Simulation summary

decomposition of CH3OH* to CH3O* + H* over Mo(321) in the presence of coadsorbed cyclopentadienyl (Cp) at 2.4 nm⁻², 1.67 nm² of surface per periodic cell by harmonic transition-state theory on r²SCAN+rVV10//rev-vdW-DF2 (remark: the same calculation in rev-vdW-DF2 missed its lab check on clean surfaces' barriers; the layer has a lower arrangement that the search missed) → log10 of the forward rate constant in s⁻¹ at 200 °C 11.6, log10 of the forward rate constant in s⁻¹ at 300 °C 11.9, log10 of the forward rate constant in s⁻¹ at 400 °C 12.1, log10 of the site-normalized backward rate constant in s⁻¹ at unit coverages, 300 °C -4.3
loss of one H atom from adsorbed N2H4 to the Ru(0001) surface, leaving NH2NH* and H*, at a CO precoverage of 9.8 per nm², 1.02 nm² of surface per periodic cell by harmonic transition-state theory on rev-vdW-DF2 (remark: this method missed its lab check on clean surfaces' barriers) → log10 of the forward rate constant in s⁻¹ at 200 °C 2.7, log10 of the forward rate constant in s⁻¹ at 300 °C 4.5, log10 of the forward rate constant in s⁻¹ at 400 °C 5.8, log10 of the site-normalized backward rate constant in s⁻¹ at unit coverages, 300 °C -0.9
the reaction CoCp(CO)2* → Co(CO)2* + (Cp)* on Si-terminated CoSi2(111) precovered with 8.1 Cl per nm², 1.49 nm² cell by harmonic transition-state theory on optB88-vdW//rev-vdW-DF2 (remark: the same calculation in rev-vdW-DF2 missed its lab check on clean surfaces' barriers; the surface itself rearranges; a lower path may have been missed; only an estimate, as no saddle converged; may be too fast, as any rise to the separated fragments isn't counted; DFT didn't follow the whole path) → log10 of the forward rate constant in s⁻¹ at 200 °C -8.5, log10 of the forward rate constant in s⁻¹ at 300 °C -4.6, log10 of the forward rate constant in s⁻¹ at 400 °C -1.9, log₁₀ of the reaction probability per gas-surface collision at 300 °C, without blocking by the layer -16.1
dissociation of adsorbed Al(CH3)3 into adsorbed Al(CH3)2 and CH3 on the Al-terminated (110) surface of D0₂₃ ZrAl3 by harmonic transition-state theory on optB88-vdW//rev-vdW-DF2 (remark: the same calculation in rev-vdW-DF2 missed its lab check on barriers; it probably has a faster way to split; further bonds break past the saddle) → log10 of the forward rate constant in s⁻¹ at 200 °C 12.6, log10 of the forward rate constant in s⁻¹ at 300 °C 12.6, log10 of the forward rate constant in s⁻¹ at 400 °C 12.7, log10 of the site-normalized backward rate constant in s⁻¹ at unit coverages, 300 °C 11.6, common logarithm of the reaction probability per molecule striking the surface from the gas at 300 °C 0.0
reaction Al(N(CH3)2)3* → Al(N(CH3)2)2* + N(CH3)2* on Al/Cu-terminated θ-CuAl2(101) by harmonic transition-state theory on rev-vdW-DF2 (remark: this method missed its lab check on barriers) → log10 of the forward rate constant in s⁻¹ at 200 °C 8.3, log10 of the forward rate constant in s⁻¹ at 300 °C 9.1, log10 of the forward rate constant in s⁻¹ at 400 °C 9.7, log10 of the site-normalized backward rate constant in s⁻¹ at unit coverages, 300 °C 9.2, common logarithm of the reaction probability per molecule striking the surface from the gas at 300 °C 0.0
the reaction Al(C2H5)3* → Al(C2H5)2* + C2H5* on Al-terminated RuAl(100) precovered with 1.9 PF3 per nm², 1.07 nm² cell by harmonic transition-state theory on rev-vdW-DF2 (remark: this method missed its lab check on clean surfaces' barriers; an adsorbed state may be short-lived; no saddle, and the path may rise further; may be too fast, as any rise to the separated fragments isn't counted) → log10 of the forward rate constant in s⁻¹ at 200 °C 6.4, log10 of the forward rate constant in s⁻¹ at 300 °C 7.5, log10 of the forward rate constant in s⁻¹ at 400 °C 8.2
the reaction WH2(cyclo[CCHCHCHCH])(Cp)* → WH2(Cp)* + cyclo[CCHCHCHCH]* on W(110) by harmonic transition-state theory on rev-vdW-DF2 (remark: this method missed its lab check on barriers; an adsorbate's ring lies on the surface, and has nearly left its metal) → log10 of the forward rate constant in s⁻¹ at 200 °C 1.9, log10 of the forward rate constant in s⁻¹ at 300 °C 3.9, log10 of the forward rate constant in s⁻¹ at 400 °C 5.4
MoO2Br2* + Si* → MoO2Br* + SiBr* at the Si-terminated (110) facet of Mo3Si with 17.7 Si per nm² already preadsorbed, 1.35 nm² of surface per periodic cell by harmonic transition-state theory on RPBE//rev-vdW-DF2 (remark: the surface itself rearranges; an adsorbed state may be short-lived; the layer rearranges into a higher form than its reference, and a lower one may exist; the search may have missed a lower arrangement of the layer; a lower path, on which other bonds change too, may exist; a lower minimum lies just before the saddle) → log10 of the site-normalized forward rate constant in s⁻¹ at unit coverages, 200 °C 3.0, log10 of the site-normalized forward rate constant in s⁻¹ at unit coverages, 300 °C 4.6, log10 of the site-normalized forward rate constant in s⁻¹ at unit coverages, 400 °C 5.8
the reaction NiCp(NO)* → Ni(NO)* + (Cp)* on Al/Ni-terminated NiAl(110) precovered with 12.8 Al per nm², 0.94 nm² cell by harmonic transition-state theory on optB88-vdW//rev-vdW-DF2 (remark: the same calculation in rev-vdW-DF2 missed its lab check on clean surfaces' barriers; the surface itself rearranges; may be too fast, as any rise to the separated fragments isn't counted) → log10 of the forward rate constant in s⁻¹ at 200 °C 12.6, log10 of the forward rate constant in s⁻¹ at 300 °C 12.7, log10 of the forward rate constant in s⁻¹ at 400 °C 12.7, common logarithm of the reaction probability per molecule striking the surface from the gas at 300 °C 0.0
the reaction cyclo[C(CH2CH3)CH2CH2CH2CH]* → cyclo[C(CH2CH3)CH2CH2CHCH]* + H* on Ir(100) by harmonic transition-state theory on r²SCAN+rVV10//rev-vdW-DF2 (remark: the same calculation in rev-vdW-DF2 missed its lab check on barriers) → log10 of the forward rate constant in s⁻¹ at 200 °C 10.4, log10 of the forward rate constant in s⁻¹ at 300 °C 10.9, log10 of the forward rate constant in s⁻¹ at 400 °C 11.2, log10 of the site-normalized backward rate constant in s⁻¹ at unit coverages, 300 °C 4.6, common logarithm of the reaction probability per molecule striking the surface from the gas at 300 °C 0.0
the reaction Ti(CH3)Cl2* → Ti(CH3)Cl* + Cl* on Si/Ti-terminated Ti5Si3(0001) by harmonic transition-state theory on r²SCAN+rVV10//rev-vdW-DF2 (remark: the same calculation in rev-vdW-DF2 missed its lab check on barriers; run without spin, with rev-vdW-DF2's change with spin added; the program warned about an electronic state) → log10 of the forward rate constant in s⁻¹ at 200 °C 8.0, log10 of the forward rate constant in s⁻¹ at 300 °C 8.8, log10 of the forward rate constant in s⁻¹ at 400 °C 9.4, log10 of the site-normalized backward rate constant in s⁻¹ at unit coverages, 300 °C 4.4
H loss from cyclo[CH2CH2CHCHCH2CHCHCH]* to the surface, giving cyclo[CH2CHCHCH2CHCHCHCH]* + H*, on Rh(100) by harmonic transition-state theory on r²SCAN+rVV10//rev-vdW-DF2 (remark: the same calculation in rev-vdW-DF2 missed its lab check on barriers) → log10 of the forward rate constant in s⁻¹ at 200 °C 11.3, log10 of the forward rate constant in s⁻¹ at 300 °C 11.5, log10 of the forward rate constant in s⁻¹ at 400 °C 11.7, log10 of the site-normalized backward rate constant in s⁻¹ at unit coverages, 300 °C 3.9
reaction MoHCp2* → MoCp2* + H* on Si-terminated hexagonal MoSi2(10-11) by harmonic transition-state theory on r²SCAN+rVV10//rev-vdW-DF2 (remark: the same calculation in rev-vdW-DF2 missed its lab check on barriers; the surface itself rearranges) → log10 of the forward rate constant in s⁻¹ at 200 °C 10.1, log10 of the forward rate constant in s⁻¹ at 300 °C 10.6, log10 of the forward rate constant in s⁻¹ at 400 °C 11.1, log10 of the site-normalized backward rate constant in s⁻¹ at unit coverages, 300 °C 3.6
the reaction Hf(NH2)F2* → HfF2* + NH2* on Hf/N-terminated HfN(100) by harmonic transition-state theory on RPBE//rev-vdW-DF2 → log10 of the forward rate constant in s⁻¹ at 200 °C -0.9, log10 of the forward rate constant in s⁻¹ at 300 °C 1.4, log10 of the forward rate constant in s⁻¹ at 400 °C 3.0, log10 of the site-normalized backward rate constant in s⁻¹ at unit coverages, 300 °C 9.3
cyclo[C(CH3)(SiCl3)CHCHCHCH]* → (MeCp)* + SiCl3* on the Si-terminated ZrSi2(021) surface (axes c < a < b) by harmonic transition-state theory on rev-vdW-DF2 (remark: this method missed its lab check on barriers; further bonds break past the saddle) → log10 of the forward rate constant in s⁻¹ at 200 °C 0.0, log10 of the forward rate constant in s⁻¹ at 300 °C 2.6, log10 of the forward rate constant in s⁻¹ at 400 °C 4.4, log10 of the site-normalized backward rate constant in s⁻¹ at unit coverages, 300 °C -7.9, common logarithm of the reaction probability per molecule striking the surface from the gas at 300 °C -6.6
the reaction cyclo[CH(SiI2)CHCHCHCH]* → cyclo[CH(SiI)CHCHCHCH]* + I* on Ni/Si-terminated NiSi(010) (axes b < a < c) by harmonic transition-state theory on optB88-vdW//rev-vdW-DF2 (remark: the same calculation in rev-vdW-DF2 missed its lab check on barriers; a bond is so stretched that an adsorbate may be little more than its pieces) → log10 of the forward rate constant in s⁻¹ at 200 °C 11.5, log10 of the forward rate constant in s⁻¹ at 300 °C 11.6, log10 of the forward rate constant in s⁻¹ at 400 °C 11.7
reaction IrCl(CO)3* + H* → Ir(CO)3* + HCl* on Si-terminated IrSi(011) (axes b < a < c) precovered with 10.2 H per nm², 1.57 nm² of surface per periodic cell by harmonic transition-state theory on RPBE//rev-vdW-DF2 (remark: the layer rearranges into a higher form than its reference, and a lower one may exist; only an estimate, as no saddle converged; may be too fast, as any rise to the separated fragments isn't counted) → log10 of the site-normalized forward rate constant in s⁻¹ at unit coverages, 200 °C -0.8, log10 of the site-normalized forward rate constant in s⁻¹ at unit coverages, 300 °C 1.7, log10 of the site-normalized forward rate constant in s⁻¹ at unit coverages, 400 °C 3.4
adsorbed HI splitting into H* and I* on the Co/Si-terminated CoSi (100) facet precovered with 6.0 I per nm², 1.17 nm² of surface per periodic cell by harmonic transition-state theory on rev-vdW-DF2 (remark: this method missed its lab check on clean surfaces' barriers) → log10 of the forward rate constant in s⁻¹ at 200 °C 6.4, log10 of the forward rate constant in s⁻¹ at 300 °C 7.5, log10 of the forward rate constant in s⁻¹ at 400 °C 8.3, log10 of the site-normalized backward rate constant in s⁻¹ at unit coverages, 300 °C 7.3, log₁₀ of the reaction probability per gas-surface collision at 300 °C, without blocking by the layer -4.7
the reaction Pt(acac)2* + O* → Pt(CH3C(O)CHC(CH2)O)(acac)* + OH* on Pt(111), acac: acetylacetonate by harmonic transition-state theory on optB88-vdW//rev-vdW-DF2 (remark: the same calculation in rev-vdW-DF2 missed its lab check on barriers; the barrier may be too low, as DFT didn't follow the whole path) → log10 of the site-normalized forward rate constant in s⁻¹ at unit coverages, 200 °C 4.0, log10 of the site-normalized forward rate constant in s⁻¹ at unit coverages, 300 °C 5.5, log10 of the site-normalized forward rate constant in s⁻¹ at unit coverages, 400 °C 6.5, log10 of the site-normalized backward rate constant in s⁻¹ at unit coverages, 300 °C 4.7
reaction Hf(cyclo[C(CH2)CHCHCHCH])(CH3O)(MeCp)(CH3)* → Hf(CH3O)(MeCp)(CH3)* + cyclo[C(CH2)CHCHCHCH]* on Si-terminated HfSi(210) (axes b < c < a) by harmonic transition-state theory on RPBE//rev-vdW-DF2 (remark: an adsorbate's ring lies on the surface, and has nearly left its metal) → log10 of the forward rate constant in s⁻¹ at 200 °C 6.4, log10 of the forward rate constant in s⁻¹ at 300 °C 7.4, log10 of the forward rate constant in s⁻¹ at 400 °C 8.2
cleavage of Al(C2H5)Cl* into Al(C2H5)* and Cl* on Al/Cu-terminated η2-CuAl(001) (setting with b shortest and a longest) by harmonic transition-state theory on r²SCAN+rVV10//rev-vdW-DF2 (remark: the same calculation in rev-vdW-DF2 missed its lab check on barriers) → log10 of the forward rate constant in s⁻¹ at 200 °C 6.1, log10 of the forward rate constant in s⁻¹ at 300 °C 7.2, log10 of the forward rate constant in s⁻¹ at 400 °C 8.0, log10 of the site-normalized backward rate constant in s⁻¹ at unit coverages, 300 °C 8.8
Cl atom transfer from adsorbed Al(CH3)Cl2 to the Al-terminated Ni2Al3(10-11) surface, leaving Al(CH3)Cl* by harmonic transition-state theory on r²SCAN+rVV10//rev-vdW-DF2 (remark: the same calculation in rev-vdW-DF2 missed its lab check on barriers) → log10 of the forward rate constant in s⁻¹ at 200 °C 8.3, log10 of the forward rate constant in s⁻¹ at 300 °C 9.2, log10 of the forward rate constant in s⁻¹ at 400 °C 9.7, log10 of the site-normalized backward rate constant in s⁻¹ at unit coverages, 300 °C 10.6, common logarithm of the reaction probability per molecule striking the surface from the gas at 300 °C 0.0
the reaction Si2H6* + F* → SiH3SiH2* + HF* on Si-terminated TaSi2(10-12) precovered with 15.7 F per nm², 1.53 nm² cell by harmonic transition-state theory on RPBE//rev-vdW-DF2 (remark: the surface itself rearranges; the layer rearranges into a lower form than its reference; it may split as it lands; the layer rearranges into a higher form than its reference, and a lower one may exist; the layer has a lower arrangement that the search missed; the search may have missed a lower arrangement of the layer; may include a further rebuilding of the surface) → log10 of the site-normalized forward rate constant in s⁻¹ at unit coverages, 200 °C -19.8, log10 of the site-normalized forward rate constant in s⁻¹ at unit coverages, 300 °C -14.0, log10 of the site-normalized forward rate constant in s⁻¹ at unit coverages, 400 °C -10.0
the reaction Ti(CH3)Cl3* → TiCl3* + CH3* on Si-terminated C54-TiSi2(111) precovered with 8.8 Si per nm², 1.36 nm² cell by harmonic transition-state theory on r²SCAN+rVV10//rev-vdW-DF2 (remark: the same calculation in rev-vdW-DF2 missed its lab check on clean surfaces' barriers; may be too fast, as any rise to the separated fragments isn't counted) → log10 of the forward rate constant in s⁻¹ at 200 °C 9.3, log10 of the forward rate constant in s⁻¹ at 300 °C 9.7, log10 of the forward rate constant in s⁻¹ at 400 °C 10.1, common logarithm of the reaction probability per molecule striking the surface from the gas at 300 °C -3.0